Computed values

We ran PBEsol on Cd₂MgO₆Zn₃ in P3m1 and found that its C44 is 22.25 GPa, its isotropic Poisson ratio (VRH) is 0.390, its longitudinal sound speed in the polycrystalline material is 5.290 km s⁻¹, its shear sound speed (polycrystalline) is 2.248 km s⁻¹ and its Debye temperature derived from elastic moduli is 320.7 K. When AlIn₃O₆ in P-6m2 is calculated with MACE-MPA-0 (machine-learned potential), the C44 is 76.41 GPa, the isotropic Poisson ratio (VRH) is 0.330, the longitudinal sound speed in the polycrystalline material is 6.345 km s⁻¹, the shear sound speed (polycrystalline) is 3.194 km s⁻¹ and the Debye temperature derived from elastic moduli is 457.3 K. When Ag₂BaS₂ in P-3m1 is calculated with PET-OMAD-S (machine-learned potential), the C44 is 10.96 GPa, the isotropic Poisson ratio (VRH) is 0.359, the longitudinal sound speed in the polycrystalline material is 3.725 km s⁻¹, the shear sound speed (polycrystalline) is 1.745 km s⁻¹ and the Debye temperature derived from elastic moduli is 205.9 K. When Mo₂NiTi₃ in P4/mmm is calculated with PET-OMat-S (machine-learned potential), the C44 is 9.30 GPa, the isotropic Poisson ratio (VRH) is 0.435, the longitudinal sound speed in the polycrystalline material is 5.090 km s⁻¹, the shear sound speed (polycrystalline) is 1.720 km s⁻¹ and the Debye temperature derived from elastic moduli is 235.6 K. We ran MACE-MPA-0 (machine-learned potential) on BaO₃Pd in P6₃mc and found that its C44 is 16.75 GPa, its isotropic Poisson ratio (VRH) is 0.302, its longitudinal sound speed in the polycrystalline material is 4.046 km s⁻¹, its shear sound speed (polycrystalline) is 2.157 km s⁻¹ and its Debye temperature derived from elastic moduli is 285.2 K. When Ba₃Se₆Ti₂ in I4/mmm is calculated with MACE-MPA-0 (machine-learned potential), the C44 is 14.06 GPa, the isotropic Poisson ratio (VRH) is 0.289, the longitudinal sound speed in the polycrystalline material is 3.587 km s⁻¹, the shear sound speed (polycrystalline) is 1.954 km s⁻¹ and the Debye temperature derived from elastic moduli is 209.3 K. We ran PET-MAD-S 1.6 (machine-learned potential) on HgMg₂S₄Zn in R3m and found that its C44 is 17.51 GPa, its isotropic Poisson ratio (VRH) is 0.350, its longitudinal sound speed in the polycrystalline material is 4.647 km s⁻¹, its shear sound speed (polycrystalline) is 2.233 km s⁻¹ and its Debye temperature derived from elastic moduli is 263.9 K. We ran PET-OMAD-S (machine-learned potential) on Mo₃Ta₂Ti in P4/mmm and found that its C44 is 24.19 GPa, its isotropic Poisson ratio (VRH) is 0.411, its longitudinal sound speed in the polycrystalline material is 4.482 km s⁻¹, its shear sound speed (polycrystalline) is 1.744 km s⁻¹ and its Debye temperature derived from elastic moduli is 233.7 K. When Y2PtAu in Fm-3m is calculated with r²SCAN, the C44 is 33.74 GPa, the isotropic Poisson ratio (VRH) is 0.355, the longitudinal sound speed in the polycrystalline material is 3.786 km s⁻¹, the shear sound speed (polycrystalline) is 1.795 km s⁻¹ and the Debye temperature derived from elastic moduli is 214.4 K. When AsAu₅Y in P4/mmm is calculated with MACE-MPA-0 (machine-learned potential), the C44 is 3.61 GPa, the isotropic Poisson ratio (VRH) is 0.458, the longitudinal sound speed in the polycrystalline material is 2.607 km s⁻¹, the shear sound speed (polycrystalline) is 0.730 km s⁻¹ and the Debye temperature derived from elastic moduli is 90.36 K. We ran PBEsol on Ga₂GeRb₂Si in P-6m2 and found that its C44 is 12.88 GPa, its isotropic Poisson ratio (VRH) is 0.208, its longitudinal sound speed in the polycrystalline material is 4.058 km s⁻¹, its shear sound speed (polycrystalline) is 2.463 km s⁻¹ and its Debye temperature derived from elastic moduli is 264.1 K. We ran MACE-MPA-0 (machine-learned potential) on Hf2Au3 in P4/nmm and found that its C44 is 63.87 GPa and its isotropic Poisson ratio (VRH) is 0.387.